the gas-phase protolysis Si(CH3)3(N(CH3)2) + HCOOH → Si(CH3)2(N(CH3)2)(OCHO) + CH4 was studied in PW6B95-D3(BJ)//ωB97X-D3(BJ), where its ΔH of reaction at 298 K equals -124.0 kJ mol⁻¹.
Within optB88-vdW//PBE0-D3(BJ), the gas-phase reaction Co(EtCp)2 → Co(cyclo[C(CH2)CHCHCHCH])(EtCp) + CH3 (remark: not checked against measurements; a ground state's spin is unsure) is found to have a molar reaction enthalpy at 298 K of 213.3 kJ mol⁻¹.
Within PBE0-D3(BJ)//ωB97X-D3(BJ), the gas-phase silylation MoH2Cp2 + Si2H6 → MoH(SiH3)Cp2 + SiH4 (remark: not checked against measurements) is found to have a ΔH of reaction at 298 K of -36.2 kJ mol⁻¹.
Within r²SCAN-D4//PBE0-D3(BJ), the gas-phase reaction SiH3(OMe) → SiH2 + MeOH (remark: not checked against measurements) is found to have an enthalpy change of the reaction at 298 K of 331.2 kJ mol⁻¹.
Within ωB97M-V//PBE0-D3(BJ), the gas-phase reaction GaH2(nPr) → GaH3 + propene (remark: not checked against measurements) is found to have an enthalpy change of the reaction at 298 K of 101.0 kJ mol⁻¹, a ΔG_rxn at 298 K and 1 bar of 60 kJ mol⁻¹, a ΔG_rxn at 500 K and 1 bar of 31 kJ mol⁻¹ and a ΔG_rxn at 700 K and 1 bar of 3 kJ mol⁻¹.
the gas-phase reaction SiCl3(CH2CH2CH3) + SiH(NH2)3 → SiHCl2(CH2CH2CH3) + SiCl(NH2)3 (second reactant: a molecular model of a hydride on nitride; surface modeled: silicon nitride) was studied in PBE0-D3(BJ)//ωB97X-D3(BJ) (remark: not checked against measurements), where its ΔH of reaction at 298 K equals -17.8 kJ mol⁻¹.
Within ωB97M-V//PBE0-D3(BJ), the gas-phase reaction SiF3(NEtMe) → SiHF3 + MeN=CHMe (remark: not checked against measurements) is found to have an enthalpy change of the reaction at 298 K of 150.9 kJ mol⁻¹, a ΔG_rxn at 298 K and 1 bar of 103 kJ mol⁻¹, a ΔG_rxn at 500 K and 1 bar of 68 kJ mol⁻¹ and a ΔG_rxn at 700 K and 1 bar of 34 kJ mol⁻¹.
the gas-phase reaction PH2(NEtMe) → PH2(NHMe) + C2H4 was studied in r²SCAN-D4//PBE0-D3(BJ) (remark: not checked against measurements), where its enthalpy change of the reaction at 298 K equals 82.4 kJ mol⁻¹.
the gas-phase reaction HCl + Si(NH2)(OSiH3)3 → NH3 + SiCl(OSiH3)3 (second reactant: a molecular model of an amino group on oxide; surface modeled: silicon oxynitride) was studied in PW6B95-D3(BJ)//ωB97X-D3(BJ) (remark: not checked against measurements), where its ΔH of reaction at 298 K equals -31.2 kJ mol⁻¹.
Within r²SCAN-D4//PBE0-D3(BJ), the gas-phase reaction AlH2(CH3CH(CH3)O) → AlH3 + CH3C(CH3)O (remark: the same calculation in ωB97M-V missed its lab check) is found to have a molar reaction enthalpy at 298 K of 188.0 kJ mol⁻¹.
Within r²SCAN-D4//PBE0-D3(BJ), the gas-phase reaction AsF3 + NH3 → AsF2(NH2) + HF (remark: not checked against measurements) is found to have an enthalpy change of the reaction at 298 K of 48.9 kJ mol⁻¹.
the gas-phase reaction SiMe3(OEt) + H2O → SiMe3(OH) + EtOH was studied in r²SCAN-D4//PBE0-D3(BJ) (remark: not checked against measurements), where its enthalpy change of the reaction at 298 K equals 4.2 kJ mol⁻¹.